Calculated properties

* InSc3N4 (#166), +1.2% strain applied along the [1-100] axis: PBE lattice constant a 3.261 Å, lattice constant c 31.33 Å, density 5.317 g/cm³, mean distance to the nearest neighbour 2.265 Å, shortest distance from N to its first shell of neighbours 2.246 Å, longest distance from N to its first shell of neighbours 2.351 Å
* Pb3Si5 (Pmm2), +1% biaxial strain in the (001) plane: r2SCAN density of states within about 0.2 eV of the Fermi level 0.199 states/eV per atom, energy relative to the unstrained cell 1.296 meV/atom, mean in-plane stress, positive in tension 0.817 GPa